First-principles data

* Bi2 S1 Te2 [R$\bar{3}$m]: Boltzmann equation in r2SCAN+rVV10 (remark: relaxed again to a volume 8% larger than its try's) share of the lattice thermal conductivity that is tunnelling between modes at 300 K by the Boltzmann equation in r2SCAN 5.24 %, ratio of the best direction's lattice thermal conductivity to the worst's at 300 K by the Boltzmann equation in r2SCAN 3.53, lattice thermal conductivity in its worst direction at 300 K by the Boltzmann equation in r2SCAN 0.77 W/(m K), mean width of the phonons, as a share of their frequency, at 300 K by the Boltzmann equation in r2SCAN 2.86 %, mean lattice thermal conductivity at 300 K by the Boltzmann equation in r2SCAN 2.07 W/(m K)
* KAlSi3O8 [P-1]: Boltzmann equation in r2SCAN share of the lattice thermal conductivity that is tunnelling between modes at 300 K by the Boltzmann equation in r2SCAN 25.51 %, ratio of the best direction's lattice thermal conductivity to the worst's at 300 K by the Boltzmann equation in r2SCAN 1.52, lattice thermal conductivity in its worst direction at 300 K by the Boltzmann equation in r2SCAN 1.71 W/(m K), mean width of the phonons, as a share of their frequency, at 300 K by the Boltzmann equation in r2SCAN 3.43 %, mean lattice thermal conductivity at 300 K by the Boltzmann equation in r2SCAN 2.20 W/(m K), mean lattice thermal conductivity in r2SCAN at 300 K in grains of 20 nm 1.71 W/(m K) [measured: thermal conductivity 2.3 W/(m K) (microcline, 298 K, average of literature measurements, mostly 20-35 C)]